Simulation summary

Q: What does HSE06 give for the (Vac_O–Vac_Zr) defect complex in HfZrO4 in Pc (O site, 2 Hf + 1 Zr neighbours at a mean 2.11 Å, net moment 1 μB at charge +1 and 0 μB at charge 0, metastable form at charge 0) (remark: the host also self-traps holes; such energies were too low in their lab check)?
A: The classical (Franck-Condon) emission energy for radiative hole capture at charge 0 is 0.06 eV and the E_opt (vertical), hole photoionization to the valence band from charge +1 is 3.19 eV.

Task: estimate the r²SCAN result for the As_N defect in AlN (total magnetic moment 1 μB for q = +1 and 0 μB for q = 0) (remark: such energies were too low in their lab check).
Answer: vertical luminescence energy for conduction-band electron capture, initial defect charge +1 3.37 eV, E_abs for electron photoemission to the conduction band from q = 0 (vertical) 4.77 eV, classical (Franck-Condon) emission energy for radiative hole capture at charge 0 0.13 eV and E_opt (vertical), hole photoionization to the valence band from charge +1 1.54 eV

Task: estimate the r²SCAN result for the Cu_Ga defect in GaP (total magnetic moment 2 μB for q = 0 and 1 μB for q = -1) (remark: such energies were too low in their lab check).
Answer: vertical luminescence energy for conduction-band electron capture, initial defect charge 0 1.49 eV, E_abs for electron photoemission to the conduction band from q = -1 (vertical) 1.65 eV, classical (Franck-Condon) emission energy for radiative hole capture at charge -1 0.20 eV and E_opt (vertical), hole photoionization to the valence band from charge 0 0.35 eV

Task: estimate the DD-r2SCAN result for Al on Si's site next to As on Si's site in α-quartz SiO2 in P3221 (net spin 0 μB at charge 0 and 1 μB at charge -1) (remark: one charge is never the lowest (negative U); such values missed their lab check).
Answer: vertical luminescence energy for conduction-band electron capture, initial defect charge 0 0.24 eV, E_abs for electron photoemission to the conduction band from q = -1 (vertical) 6.32 eV, classical (Franck-Condon) emission energy for radiative hole capture at charge -1 4.26 eV and E_opt (vertical), hole photoionization to the valence band from charge 0 10.34 eV

Task: estimate the r²SCAN result for the Ba_Zr defect in m-ZrO2 (total magnetic moment 1 μB for q = -1 and 0 μB for q = -2) (remark: one charge is never the lowest (negative U); such energies were too low in their lab check).
Answer: vertical luminescence energy for conduction-band electron capture, initial defect charge -1 1.93 eV and E_abs for electron photoemission to the conduction band from q = -2 (vertical) 4.11 eV

Task: estimate the HISS result for the C_La defect in A-La2O3 (total magnetic moment 0 μB for q = +1 and 1 μB for q = 0) (remark: one charge is never the lowest (negative U); the host also self-traps holes; such values missed their lab check).
Answer: classical (Franck-Condon) emission energy for radiative hole capture at charge 0 4.21 eV

Task: estimate the HISS result for the (Mg_Ga–H_i) defect complex in GaAs (spin magnetic moments of 1 and 0 μB in charge states -1 and -2, respectively, metastable in charge state -1) (remark: one charge is never the lowest (negative U); the pair isn't bound at some charges; such values missed their lab check).
Answer: vertical luminescence energy for conduction-band electron capture, initial defect charge -1 0.90 eV and E_opt (vertical), hole photoionization to the valence band from charge -1 0.82 eV

Q: What does HISS give for the Ni_Si defect in sinoite (Si2N2O) (total magnetic moment 4 μB for q = 0 and 3 μB for q = -1) (remark: the spin is unsure; such values missed their lab check)?
A: The vertical luminescence energy for conduction-band electron capture, initial defect charge 0 is 4.92 eV, the E_abs for electron photoemission to the conduction band from q = -1 (vertical) is 6.82 eV, the classical (Franck-Condon) emission energy for radiative hole capture at charge -1 is 0.61 eV and the E_opt (vertical), hole photoionization to the valence band from charge 0 is 2.51 eV.

Q: What does DD-r2SCAN give for the (F_O–Vac_In) defect complex in bixbyite In2O3 (6-coordinate In site, mean In–O bond length 2.19 Å, spin-only moments 1 μB (charge +1) and 0 μB (charge 0)) (remark: one charge is never the lowest (negative U); the host also self-traps holes; such values missed their lab check)?
A: The classical (Franck-Condon) emission energy for radiative hole capture at charge 0 is 0.84 eV.

Task: estimate the HSE06 result for S on O's site next to a vacancy of Ga in β-Ga2O3 in C2/m (on the Ga site with 4 O neighbours at a mean 1.84 Å and the O site with 3 Ga neighbours at a mean 1.87 Å, net spin 0 μB at charge +1 and 1 μB at charge 0) (remark: one charge is never the lowest (negative U); the same atoms are lower as another defect; it has rearranged away from the named sites; the host also self-traps holes; such energies were too low in their lab check).
Answer: classical (Franck-Condon) emission energy for radiative hole capture at charge 0 1.08 eV

Q: What does DD-r2SCAN give for the (B_Ga–Be_Ga) defect complex in GaN (total magnetic moment 1 μB for q = 0 and 0 μB for q = -1) (remark: the pair isn't bound at some charges; such values missed their lab check)?
A: The vertical luminescence energy for conduction-band electron capture, initial defect charge 0 is 1.40 eV and the E_opt (vertical), hole photoionization to the valence band from charge 0 is 2.30 eV.

Task: estimate the HSE06 result for the (N_O–N_O) defect complex in monoclinic HfO2 (at O sites with 3 Hf neighbors (average 2.08 Å) and 3 Hf neighbors (average 2.08 Å), spin moment 1 μB in the +3 charge state and 2 μB in the +2 charge state, with the +2 charge state in a metastable structure) (remark: it has rearranged away from the named sites; such energies were too low in their lab check).
Answer: vertical luminescence energy for conduction-band electron capture, initial defect charge +3 1.96 eV and E_abs for electron photoemission to the conduction band from q = +2 (vertical) 4.87 eV